compound & space group & case & method & remark & result \\
\hline
Zr₃HfP₄ & P3̄m1, No. 164 & P3̄m1 ordering, 5% unlike pairs & vdW-DF-C09 & - & density of states N(E) averaged over approximately EF ± 0.4 eV 0.304 states/eV per atom \\
RuAlNb & Pmma, No. 51 & - & DFT-r2SCAN & - & mass per unit volume 7.897 g/cm³; mean nearest-neighbour distance 2.671 Å; lattice parameter along the a axis 12.23 Å; b-axis lattice constant 3.960 Å; length of lattice vector c 7.673 Å; mean bond length between the Nb site and its 12 nearest neighbours 2.815 Å \\
Ir₂FeV & Pmmm, No. 47 & - & AM05 & - & density of states N(E) averaged over approximately EF ± 0.2 eV 1.062 states/eV per atom; Fermi-surface average of vF 3.391 10⁵ m/s; degree of spin polarisation around EF -0.90 %; largest atomic spin magnetic moment 2.131 μB \\
ScGaAl2N4 & P1 & - & r2SCAN+rVV10 & doubtful: it includes the strain energy of another functional's geometry & formation energy per atom -1.43 eV per atom \\
α-tetrathiafulvalene (C6H4S4) & P21/c & - & BEEF-vdW & - & calculated E_gap 1.34 eV \\
AlInBi4Se8 & P2/m & -1% uniaxial strain along [100] & PBEsol+D3(BJ) & - & density of states N(E) averaged over approximately EF ± 0.4 eV 0.380 states/eV per atom \\
BiS₂ & C2/m, No. 12 & +1.6% [001] uniaxial strain, lateral dimensions fixed & r2SCAN+D3(BJ) & - & mean nearest-neighbour distance 2.429 Å; min. Bi–1NN distance 2.607 Å; maximum distance from Bi to its first-shell neighbors 3.431 Å \\
Al₅Cu₄ & P1̄, No. 2 & - & MACE-MPA-0 (machine-learned potential) & - & formation energy per atom -0.11 eV per atom \\
Cu₄Pt₃Ta₃ & P3m1, No. 156 & - & EAM (force field) & - & lowest optical phonon frequency at Γ (imaginary shown as negative) 16.08 cm-1 \\
Fe₂P₂O₇ & C2/m, No. 12 & uniaxial [010] strain of -0.5% & DFT (LDA) & doubtful: the gap is so narrow that the bands may be crossed or inverted & calculated E_gap 0.06 eV \\
Ga₃BN₂P₂ & P3m1, No. 156 & pressure: 6 GPa & DFT-r2SCAN & - & lattice parameter along the a axis 3.340 Å; length of lattice vector c 11.22 Å; mass per unit volume 4.749 g/cm³; mean nearest-neighbour distance 1.962 Å; min. B–1NN distance 1.908 Å; maximum distance from B to its first-shell neighbors 1.983 Å \\
ZnMgSSe & Pm, No. 6 & +1.6% biaxial strain parallel to (001) & evGW0@r2SCAN & - & calculated min. direct gap 3.794 eV \\